Computed values

According to r²SCAN, C on Al's site next to La on Al's site in α-Al2O3 (R-3c) (charge -1) has a Bader effective charge of an individual O atom at a distance of 3.1 Å from the defect center of -1.63 e, a Bader effective charge of an individual O atom at a distance of 3.4 Å from the defect center of -1.59 e, a Bader effective charge of an individual O atom at a distance of 3.5 Å from the defect center of -1.64 e, a Bader effective charge of an individual Al atom at a distance of 3.6 Å from the defect center of 2.50 e, a Bader effective charge of an individual O atom at a distance of 3.8 Å from the defect center of -1.63 e and a Bader effective charge of an individual Al atom at a distance of 4.1 Å from the defect center of 2.51 e.
According to r²SCAN, Sb incorporated on the In sublattice in cubic indium oxide (charge +2, on the In site with 6 O at 2.18 Å, atom: O with 1 Sb at 2.01 Å and 3 In at 2.22 to 2.33 Å, 2.0 Å from the defect) has an O Bader charge q (ground state) of -1.28 e and a change in O Bader charge relative to the perfect crystal of 0.01 e.
At the r²SCAN level, a complex of Cl incorporated on the O sublattice and Mg incorporated on the Zr sublattice in monoclinic zirconia (#14) (O site (3 × Zr, 2.05–2.16 Å), q = -1) shows a 2-atom average of the O net atomic charge (Bader) at 2.2 Å from the defect center of -1.32 e, a Bader effective charge of an individual O atom at a distance of 2.4 Å from the defect center of -1.39 e, a Bader effective charge of an individual O atom at a distance of 2.6 Å from the defect center of -1.31 e, a Bader effective charge of an individual O atom at a distance of 2.7 Å from the defect center of -1.39 e, a Bader effective charge of an individual O atom at a distance of 3.1 Å from the defect center of -1.38 e and a 2-atom average of the Zr net atomic charge (Bader) at 3.2 Å from the defect center of 2.63 e.
According to r2SCAN on r2SCAN+rVV10 geometries, a surface O atom (bonded to Ga, and to Ti of the adsorbate; 0.8 Å above the adsorbate-free surface's top heavy atom) beside the adsorbed product of the step TiCl4 → TiCl3* + Cl* on pristine β-Ga2O3(010) (0.73 nm⁻² coverage) (remark: the surface is metastable, as it has a lower form; the product may have lower forms) has a ground-state q_Bader(O) of -1.09 e and a Bader charge of O with the core hole (hole charge included) of -0.69 e.